harmonic transition-state theory on r2SCAN+rVV10//rev-vdW-DF2 run on reaction Ni(tmeda)(C2H4)Cl* → Ni(tmeda)Cl* + C2H4* on Al-terminated NiAl(100), tmeda: tetramethylethylenediamine (remark: the same calculation in rev-vdW-DF2 missed its lab check on barriers; an earlier saddle may be higher; further bonds break past the saddle) finished: log10 of the backward rate constant in s⁻¹ (300 °C, per site at unit coverages) = -3.7
RPBE on r2SCAN geometries run on initially clean buckled-dimer Si(100)-p(2×2) with 13.5 F atoms added per nm², one impact of a neutral 15 eV Ar atom, incident along the normal, aimed at a point 0.1 Å from the highest atom, which is F, on a line that passes 0.10 Å from F 1.0 Å above the top and 1.01 Å from Si 0.2 Å below the top, slab at 0 K (remark: not checked against measurements; one trajectory, not a mean) finished: lasting energy change (of the relaxed slab and whatever left it, at rest, over the untouched slab and the free projectile) = 3.64 eV
HISS run on N vacancy close to the Si3N4/GaN interface for the two polar orientations of GaN, 5.1 Å into the amorphous Si3N4 from interface 1, the Ga face, (0001), of GaN against Si3N4 (remark: one site in one model; includes a wider rearrangement of the stack; its rebonding leaves an atom further out short of a bond; the same calculation in HSE06 missed its lab check) finished: transition level above valence band of GaN (+3/+1) = 1.20 eV
HSE06 ΔSCF on r2SCAN geometries run on monoclinic ZrO2, defect pair of Hf at the Zr position and N at the O position (Hf_Zr–N_O), charge -1, on the O site with 4 Zr at 2.15 to 2.27 Å, atom: N with 3 Zr at 2.12 to 2.19 Å, 1 Hf at 2.18 Å and 4 O at 2.60 to 2.72 Å, part of the defect (remark: such values missed their lab check) finished: core-level N 1s binding-energy shift (relative to N on O's site at charge -1) = -0.01 eV
r²SCAN run on monoclinic HfO2, defect pair of Ca at the Hf position and an O-site vacancy (Ca_Hf–V_O), on the O site with 3 Hf neighbours at a mean 2.08 Å, net spin 0 μB at charge +2 and 1 μB at charge +1, in a metastable form at charge +1 (remark: one charge is never the lowest (negative U); the carrier changes its orbital on the way; one vibration describes it poorly; the host also self-traps holes; such barriers missed their lab check, and real ones can be far lower) finished: classical capture barrier from the configuration-coordinate curves (hole capture at charge +1) = 0.85 eV
PBE0-D3(BJ)/SMD//B3LYP-D4 run on Si-Si bond of SiH(OH)-Si on an edge of an H-terminated ten-atom silicon cluster (a (100) surface model), oxidized by H2O2 in the presence of HF in water, 3 further explicit waters, etchant at 1 mol/L, its parts already together, multistep oxidation (remark: this method missed its lab check) finished: Gibbs energy barrier at 25 °C (largest rise from the reactants or any minimum reached first) = 67.2 kJ/mol, log10 of the Eyring rate per bond in s⁻¹ (25 °C, 1 mol/L of preassociated etchant) = 1.0
optB86b-vdW on r2SCAN geometries run on cubic HfN (Fm-3m, #225), diffusion of interstitial Ir (remark: not checked against measurements) finished: migration barrier (in all three dimensions) = 1.41 eV, solution energy at the highest saddle (against bulk Ir) = 10.47 eV, energy of the true interstitial above the lowest form, where it takes a host atom's site = 1.07 eV, migration barrier as a true interstitial, never resting on a host atom's site = 0.34 eV
r2SCAN+rVV10//rev-vdW-DF2 run on the reaction Ru(acac)3* → Ru(CH3C(O)CHC(CH2)O)(acac)2* + H* on Ru(0001) precovered with 15.7 Zn per nm², 1.59 nm² cell, acac: acetylacetonate (remark: the same calculation in rev-vdW-DF2 missed its lab check on clean surfaces' barriers; it binds differently on the clean surface) finished: energy of the transition state less that on the clean surface, both relative to the gas = 4.20 eV
RPBE//r2SCAN+rVV10 run on initially bare 4H-SiC(11-20) slab + 0.9 S nm⁻², removal of one surface atom as Si(g), 1.07 nm² cell (remark: not checked against measurements; an upper bound) finished: removal energy (at the easiest site found, with any ligands taken from the surface) = 6.80 eV
transition-state theory on ωB97M-V//r2SCAN+rVV10 run on H-terminated InP(001)-(2×2), reaction In(CH3)3(g) + H* → In(CH3)2* + CH4(g) (exchange with a surface group; the molecule's C atom bonds to the surface group's H atom, and the rest of the molecule stays on the surface) at a surface P atom, one H on each dimer, 1.39 nm² cell (remark: not checked against measurements) finished: log10 of the rate of crossing the barrier in s⁻¹ (from the gas at 1 Torr, per free site, 400 °C) = -1.2, log10 of the rate of crossing the barrier in s⁻¹ (from the gas at 1 Torr, per free site, 550 °C) = -0.9, log10 of the rate of crossing the barrier in s⁻¹ (from the gas at 1 Torr, per free site, 700 °C) = -0.7, log10 of the rate constant of crossing the barrier in s⁻¹ (from the adsorbed state, 400 °C) = 4.1, log10 of the rate constant of crossing the barrier in s⁻¹ (from the adsorbed state, 550 °C) = 5.6, log10 of the rate constant of crossing the barrier in s⁻¹ (from the adsorbed state, 700 °C) = 6.7
r2SCAN+rVV10 run on Ge(110):H (1 H per top Ge), etch step (*Ge)(*GeH)2GeBr + HBr(g) → (*Ge)(*GeH)GeBr2 + *GeH2 (HBr breaking the Ge-Ge chain bond), 1.36 nm² cell (remark: not checked against measurements) finished: adsorption energy before reaction (negative if bound) = -0.25 eV, reaction energy (from the separated reactants to the product) = 1.09 eV
optB86b-vdW run on a bilayer of HfSSe (Se-Hf-S from the bottom) on HfSe2 midway between AbC AbC and AbC BcA stacking, sites lettered from the bottom, anions in capitals, strained to a common lattice (remark: not checked against measurements) finished: electrostatic potential step (vacuum above minus below) = 31.6 mV
RPBE//rev-vdW-DF2 run on the reaction AlH(CH3)2* → Al(CH3)2* + H* on Al/Sc-terminated Al3Sc(111) precovered with 4.3 N(CH3)2 per nm², 1.16 nm² cell (remark: any barrier to entering the layer is left out) finished: energy of the transition state relative to the gas-phase reactant = 0.00 eV
DD-r2SCAN + one-dimensional multiphonon theory with HSE06 coupling run on monoclinic InGaZnO4 (P2/m, #10), defect pair of Mg at the Zn position and N at the O position (Mg_Zn–N_O), with its cations ordered, on the O site with 2 Ga + 2 Zn neighbours at a mean 2.03 Å, net spin 1 μB at charge +2 and 0 μB at charge +1, in a metastable form at charge +2 (remark: one charge is never the lowest (negative U); the pair isn't bound at some charges; from an extrapolated curve; such values missed their lab check badly, and real capture can be far faster) finished: direct multiphonon capture cross-section at 300 K (hole capture at charge +1) = 5.1e-18 cm²
r2SCAN+rVV10 run on Y2Si2O7 with an amorphous structure, one He atom, at one cell's bottleneck, in a ring of 2 Y, 2 Si and 4 O atoms, centred 1.67 Å from the nearest atom of the undisturbed glass, closest contact He to O 2.11 Å (remark: not checked against measurements; a learned potential made the glass) finished: barrier to permeation (highest point of the easiest path through the glass, relative to the free gas) = 1.32 eV, barrier to diffusion (highest point of the easiest path through the glass, relative to the lowest site) = 1.30 eV, zero-point correction to the barrier to permeation = 0.08 eV
PBEsol ΔSCF on r2SCAN+rVV10 geometries run on surface-hydroxylated (0001) α-Al2O3 (areal density of bridging OH = 15.3 nm⁻²), C atom (in C2H6Al; bonded to 3 H and Al; one of 2 alike) of the adsorbed product of the step O-H* + AlMe3 → O-AlMe2* + CH4, coverage 0.73 per nm² (remark: not checked against measurements; the product may have lower forms) finished: core-level C 1s binding-energy shift (relative to C bonded to 3 H and Al in gaseous AlMe3) = -1.97 eV
r2SCAN+rVV10 run on shorted metal-ferroelectric-metal structure of Pca2_1 Hf0.5Zr0.5O2(001) with Cr(110) as top and bottom electrodes, 8 cation planes thick, ordered alloy, bcc Cr strained to fit the film, abrupt single-domain model, polarization counted from cubic fluorite (remark: not checked against measurements) finished: lower principal strain of the electrode to fit the film (positive if tensile) = -5.4 %, higher principal strain of the electrode to fit the film (positive if tensile) = -0.7 %
optB88-vdW on rev-vdW-DF2 geometries run on bare rutile SnO2(110), ordered monolayer of the sulfonic acid C8H18O3S (R-SO3H → RSO3* + H*, R = octyl, H* on a surface anion) (remark: this kind of calculation missed its lab check; sensitive to the slab's thickness; at one density or more, not every molecule is bonded to the surface) finished: packing density with the lowest energy per molecule (out of 2.33, 3.11 and 4.66) = 2.33 molecules/nm²
r²SCAN run on Si dangling bond back-bonded to three Si atoms near the HfSiO4/Si(001) interface, 0.5 Å into the Si from interface 2, the lower (001) face of Si against HfSiO4, total charge 0, reaction: Si-Cl + H2O → Si-OH + HCl (remark: one path at one site in one model; not checked against measurements) finished: reaction energy (final less initial state) = 1.37 eV
r²SCAN run on Ni2Al3 (P-3m1), Mn on Al's site, the lowest of the inequivalent sites, rich limits set by the pure elements or spontaneous vacancies, ignoring other compounds (remark: not checked against measurements) finished: solution energy (Ni-rich, Mn from bulk Mn) = -0.02 eV, solution energy (Al-rich, Mn from bulk Mn) = 1.05 eV
PBEsol + Landauer transport run on Si at the grain boundary of a Σ3 (110) twist bicrystal of bcc W, substituting for W, 2.35 solute atoms per nm² (remark: the same calculation in r2SCAN missed its lab check on pure metals' clean boundaries; the functionals differ widely on the added resistance; may not be converged) finished: specific resistance added to the clean boundary's = 0.17 fΩ m², specific resistance = 1.51 fΩ m², mean electron reflection probability = 57.3 %, Landauer conductance per area = 0.3783 ×10¹⁵ S/m²
a mean-field microkinetic model on r2SCAN+rVV10//rev-vdW-DF2 (worse than guessing on published processes) run on thermal Ni(tmeda)Cl2/O3 ALD process for Ni on Ni(111), doses: 10 Pa for 2 s then 100 Pa for 10 s, with 5 s purges, tmeda: tetramethylethylenediamine (remark: this model missed its lab check; the growth of metal is probably false, as such processes give oxides; the model has no sink for the precursor's carbon, so any that stays limits growth; the precursor may be bound too weakly, as this method favours another spin; no growth of Ni, with solid NiO favoured; that may be false, as this functional puts deposition too far uphill) finished: net Ni growth per cycle (100 °C) = 0.00 atoms/nm², net Ni growth per cycle (200 °C) = 0.00 atoms/nm², net Ni growth per cycle (300 °C) = 0.00 atoms/nm², net Ni growth per cycle (400 °C) = 0.00 atoms/nm²
r2SCAN+rVV10 run on a 5-atom Ti cluster on monolayer MoTe2, lowest heaped or upright form finished: shortest Ti-Ti distance within the cluster = 2.50 Å, shortest distance to a surface Te atom = 2.71 Å, net Bader charge on the cluster = 2.17 e, net Hirshfeld spin moment on the cluster = 5.6 μB, adhesion energy against the free cluster frozen in this shape (positive if bound) = 5.12 eV
r2SCAN+rVV10//rev-vdW-DF2 run on Ni(iPr-amd)2 adsorbed on Ni/Si-terminated NiSi(111) precovered with 1.3 N(CH3)2 per nm², 1.54 nm² cell, iPr-amd: N,N'-diisopropylacetamidinate (remark: the same calculation in rev-vdW-DF2 missed its lab check on clean surfaces; the layer rearranges into a higher form than its reference, and a lower one may exist) finished: adsorption energy (negative if bound) = -3.19 eV, change in adsorption energy from the clean surface (positive if weaker) = 0.69 eV